MoPb2 (space group P6222)
functional: MACE-MPA-0 (machine-learned potential)
elastic modulus C44: 36.13 GPa
Poisson's ratio (Voigt–Reuss–Hill average): 0.310
polycrystalline P-wave velocity: 2.995 km/s
polycrystalline transverse sound velocity: 1.570 km/s
θD from the mean sound velocity: 185.1 K